Calculated properties

- Ba3La4O9 (R32): HSE06 calculated lowest direct bandgap 4.415 eV
- Cs<sub>2</sub>SrPb<sub>2</sub>Se<sub>4</sub> (C2/m), -1.5% biaxial strain in the (001) plane, other dimensions held: HSE06 calculated lowest direct bandgap 1.706 eV, E<sub>strain</sub> 2.481 meV per atom, avg. in-plane stress (+ = tension) -0.736 GPa
- NaLaOsH<sub>6</sub> (F-43m): HSE06 calculated lowest direct bandgap 3.949 eV, orientationally averaged effective hole mass (harmonic average) 2.496 m0, G<sub>Hill</sub> 36.94 GPa, VRH-averaged elastic modulus E 93.07 GPa, stiffness matrix element C11 117.7 GPa, stiffness matrix element C12 37.98 GPa
- cadmium hafnate (CdHfO<sub>3</sub>) (R-3), +2.4% biaxial strain in the (10-10) plane: AM05 calculated lowest direct bandgap 2.909 eV
- K<sub>2</sub>GeClBr<sub>3</sub> (Immm), on the lattice of Rb2GeClBr3: HSE06 calculated lowest direct bandgap 1.865 eV
- Ca3PIBr2 (P4/mmm), on the lattice of Ca3AsIBr2: HSE06 calculated lowest direct bandgap 2.338 eV
- GaIn<sub>2</sub>BP<sub>4</sub> (Pm): MGGAC calculated lowest direct bandgap 1.139 eV
- Cd<sub>2</sub>HgZn<sub>3</sub>Te<sub>6</sub> (P3m1): ωB97X calculated lowest direct bandgap 5.283 eV
- Ca<sub>2</sub>Cd<sub>3</sub>Se<sub>4</sub>Te (Cm): r2SCAN+D3(BJ) calculated lowest direct bandgap 1.576 eV
- BaSrLu<sub>2</sub>Se<sub>6</sub> (Cm): HSE12+SOC calculated lowest direct bandgap 3.215 eV
- MgCu<sub>2</sub>SiSeTe<sub>3</sub> (Cm), on the lattice of MgCu2SiSTe3: HSE06 calculated lowest direct bandgap 1.786 eV
- AsNS<sub>2</sub>F<sub>6</sub> (C2/m), at 0.5 GPa: HISS calculated lowest direct bandgap 3.585 eV
- HfGe<sub>4</sub>SiN<sub>8</sub> (R3m): r2SCAN calculated lowest direct bandgap 1.937 eV
- Al<sub>5</sub>P<sub>3</sub>As<sub>2</sub> (Imm2), at 4 GPa: GW (G0W0 from r2SCAN) calculated lowest direct bandgap 2.074 eV
- K4STe (R-3m), on the lattice of Rb4STe: PBEsol0 calculated lowest direct bandgap 3.158 eV
- BaMgSe2 (P63/mmc): HSE12+SOC calculated lowest direct bandgap 2.849 eV, orientationally averaged effective hole mass (harmonic average) 0.373 m0, G<sub>Hill</sub> 23.57 GPa, VRH-averaged elastic modulus E 60.95 GPa, stiffness matrix element C11 73.70 GPa, stiffness matrix element C12 38.28 GPa